Calculated properties

crystal	symmetry	system	functional	result	expt.
GeN4SiZn2	Pmn2_1	-	Boltzmann equation in r2SCAN	relative coherence contribution to the lattice thermal conductivity at 300 K (BTE, r2SCAN) 0.31 %; lattice thermal conductivity anisotropy ratio κ_max/κ_min at 300 K (BTE, r2SCAN) 1.26; minimum over directions of the lattice thermal conductivity κl at 300 K from r2SCAN Boltzmann transport 50.30 W/(m K); average frequency-normalised phonon linewidth at 300 K (Boltzmann transport, r2SCAN) 0.58 %; average κL (r2SCAN, 300 K) 58.5 W/(m K)	-
HfN4Y5	C2/m	-	r²SCAN	theoretical band gap 0.0 eV	-
BiGa2Se4	P4/nnc	-	HSE06	theoretical smallest direct band-gap energy Eg,dir 2.86 eV; theoretical electronic band gap Eg with SOC included 2.00 eV	-
B1 scandium arsenide	-	-	r²SCAN	crystal density 4.85 g/cc; ΔE vs. competing phases -408 meV per atom; cohesive energy 5.03 eV/atom; Fermi-level density of states 0.11 per eV per atom	cohesive energy = 227 kcal/mol, or 4.92 eV per atom (six-coordinate structure)
O12Y4Zr3	P1	-	Slack's formula on r2SCAN's elastic constants	phonon thermal conductivity at T = 300 K (Slack model) 7.0 W/(m K)	-
HgLiO4P	P-42_1m	-	r²SCAN	theoretical smallest direct band-gap energy Eg,dir 3.13 eV	-
OSc3Zn3	Fd-3m	-	r²SCAN	shear modulus G 83 GPa; elastic modulus 199 GPa	-
Ti3C2N	Immm	-	r²SCAN	atomic volume 10 A^3/atom	-
SeTa2Te2	P2_1/m	-	isotropic Eliashberg theory in PBEsol, with spin-orbit coupling	superconducting transition temperature from isotropic Eliashberg theory including spin-orbit coupling 0.5 K	-
SrCa2Rh	Pnma	-	r²SCAN	root-mean-square band velocity at EF 3.64 10⁵ m/s; Drude plasma frequency for E ∥ a 1.95 eV; b-axis plasma frequency 2.39 eV; plasma energy along the c direction 2.95 eV	-
ScPd2In4	P4/mmm	-	r²SCAN	minimum over directions of the phonon-limited resistivity ρ at 300 K (r2SCAN, with SOC correction if any) 22.04 uOhm cm	-
CdGeLi2	Fm-3m	-	r2SCAN+rVV10	magnetization M 0.0 μ_B/atom	-
Cu3RbSe2	P-3m1	-	HSE06	theoretical smallest direct band-gap energy Eg,dir 2.87 eV; crystal density 4.14 g/cc; ΔE vs. competing phases -30 meV per atom	-
hcp niobium	-	no spin	r²SCAN	crystal density 8.31 g/cc; cohesive energy 6.12 eV/atom; Fermi-level density of states 1.336 per eV per atom	Nb (Im-3m): cohesive energy = 721.7 kJ/mol, or 7.48 eV per atom; Nb (bc cubic, Im-3m): density = 8.57 g/cm³ (293 K)
chalcopyrite BCuS2	-	-	r2SCAN, from the elastic constants	polycrystalline P-wave velocity VP 7.26 km/s; vt (polycrystal) 4.12 km/s; elastic Debye temperature 560 K	-
CoLa2Sn4	Amm2	-	r²SCAN	incompressibility 59 GPa	-
Ir2Sn2Sr	P4/nmm	-	r2SCAN+rVV10	atomic volume 22 A^3/atom	-
BiRhTe	Pca2_1	(010) slab	r2SCAN+rVV10	WF 5.0 eV	-
Ta4Al5	I4/mmm	-	Eliashberg theory (on r2SCAN's linear response, with PBEsol's spin-orbit correction)	γ (r2SCAN, with SOC correction if any) 10.32 mJ/(mol K²); Tc (anisotropic Eliashberg, r2SCAN, any SOC correction included) 0.0 K; dimensionless e-ph coupling constant 0.33; r2SCAN superconducting transition temperature from isotropic Eliashberg theory including any spin-orbit correction 0.0 K; λ⟨ω²⟩ (r2SCAN, with any SOC correction) 181 meV²; logarithmically averaged phonon energy ħω_log 18.2 meV	-
scheelite-type lithium lutetium fluoride	-	-	r2SCAN0	electronic contribution to the dielectric constant 2.16; lowest optical phonon frequency ω_opt(Γ) 132 cm⁻¹; highest Γ-point phonon frequency including LO–TO splitting 597 cm⁻¹	-
alpha-Ga4GeO8	-	temperature: 300, grain: 20	Boltzmann equation in PET-MAD, on a structure that the potential relaxed and DFT didn't	average phonon thermal conductivity at 300 K from Boltzmann transport with an ML potential 14.97 W/(m K); largest principal value of the lattice thermal conductivity tensor at 300 K (machine learning interatomic potential, phonon BTE) 22.27 W/(m K); lowest principal lattice thermal conductivity (LTC) at 300 K from a phonon BTE calculation with a machine learning potential (MLP) 8.90 W/(m K); max-to-min anisotropy ratio of the phonon thermal conductivity at 300 K from BTE calculations with a machine-learned force field 2.50; MLIP-BTE average κ_lat at 300 K with no isotope scattering 15.15 W/(m K); average fractional linewidth Γ/ω at T = 300 K from the phonon BTE with an ML potential 1.43 %	-
MgCr2O4	Fd-3m	temperature: 300, mass of: Mg, mass: 54.9	Boltzmann equation in r2SCAN+U, with Mg's mass set to 54.9	mean relative phonon linewidth at 300 K (BTE, r2SCAN+U, one element's mass changed) 0.50 %; interband tunnelling share of the lattice thermal conductivity at 300 K (Boltzmann equation, r²SCAN+U, modified mass for one element) 1.00 %; four-phonon scattering fraction for heat-carrying phonons at 300 K (BTE, r2SCAN+U, one element's mass changed) 4.0 %; Λ50 at 300 K (phonon BTE, r2SCAN+U, mass of one element changed) 223.8 nm	-
lithium bismuthate	Pccn	(032) slab	r²SCAN	surface energy γ 1.1 J m⁻²	-
PdYZn	P-62m	-	r2SCAN with the coupling to phonons	r2SCAN Sommerfeld coefficient 8.91 mJ/(mol K²)	-